At the r²SCAN level, yttrium nitride (Y8N7) (#225) shows a magnetization M of 0.00 μB per atom. At the r²SCAN level, copper oxide (Cu2O) (#136) shows a magnetization M of 0.00 μB per atom. At the HSE level, cadmium beryllium telluride (Cd3BeTe4) (#121) shows a magnetization M of 0.00 μB per atom. According to r²SCAN, Ag5Au4Zn2 intermetallic (#12) has a magnetization M of 0.00 μB per atom. At the r²SCAN+rVV10 level, calcium bismuth chromium oxide (Ca2BiCrO6) (#14) shows a magnetization M of 0.00 μB per atom. At the r²SCAN level, MgHf2N3 (Immm) shows a magnetization M of 0.00 μB per atom. At the r²SCAN level, rock-salt LaO (#225) shows a magnetization M of 0.00 μB per atom. According to r²SCAN, beta-Ga2Se3 has a magnetization M of 0.00 μB per atom. At the r²SCAN+rVV10 level, Mg8Cd16Zn7MnSe32 (I-4) (remark: the magnetic order is undecided) shows a magnetization M of 0.08 μB per atom. At the r²SCAN+rVV10 level, zinc-blende CSn shows a magnetization M of 0.00 μB per atom. At the r²SCAN level, GaTaO4 (Pnc2) shows a magnetization M of 0.00 μB per atom. According to HSEsol, CuOSeY (#129) has a magnetization M of 0.00 μB per atom.